Task: estimate the LDA result for Ga5Al3P8 [Amm2] (-3% uniaxial strain along [001]).
Answer: calculated lowest direct bandgap 1.194 eV

Task: estimate the GLLB-SC result for orthorhombic ScAlN2 [Pca2_1].
Answer: hole effective mass m_h* harmonically averaged over directions 0.808 m₀

Task: estimate the PBEsol result for cubic Zr2PdZn [Fm-3m].
Answer: E_f -0.38 eV atom⁻¹

Task: estimate the SevenNet-0 (machine-learned potential) result for monoclinic MoCu3RuNi3 [Cm].
Answer: S-wave velocity of the polycrystalline material 2.267 km s⁻¹ and elastic Debye temperature θ_D 330.2 K

Task: estimate the optB86b-vdW result for a freestanding sheet of ReMoTe4.
Answer: work function φ 4.53 eV

Q: What does r2SCAN+rVV10 give for hexagonal V3Se2Te4 [P-6m2]?
A: The mass density is 6.100 g cm⁻³, the average distance from each atom to its closest neighbor is 2.640 angstrom, the lattice parameter a is 3.522 angstrom, the c-axis length is 20.81 angstrom and the average distance from the V site to its 6 nearest neighbors is 2.640 angstrom.

Q: What does HSE06 give for tetragonal Li2BaSiO4 [I-42m]?
A: The electron effective mass m* is 0.50 m₀.

Q: What does MACE-MPA-0 (machine-learned potential) give for monoclinic Cr5Te6Se2 [C2/m]?
A: The lowest ω_opt(Γ) (< 0 if imaginary) is 61.57 cm-1.

Task: estimate the EAM (force field) result for tetragonal Ti5Pt4Au [P4/mmm] (remark: without LO-TO splitting).
Answer: highest phonon wavenumber at q = 0 (without LO–TO splitting) 243 cm-1

Task: estimate the r²SCAN result for hexagonal Ni3Au [P6_3/mmc] (on the lattice of Ni3In).
Answer: S-wave velocity of the polycrystalline material 1.927 km s⁻¹ and elastic Debye temperature θ_D 277.5 K

Task: estimate the r2SCAN+D3(BJ) result for trigonal W4Se5Te3 [P3m1] (-1% biaxial strain in the (0001) plane).
Answer: lattice strain perpendicular to the (0001) planes 0.423 %

Task: estimate the HSE06 result for 15R-SiC [R3m] (+2.25% shear strain between [11-20] and [1-100]).
Answer: calculated bandgap 2.67 eV
Experimentally, unstrained SiC (15R, R3m) has a band gap of 3.02 eV.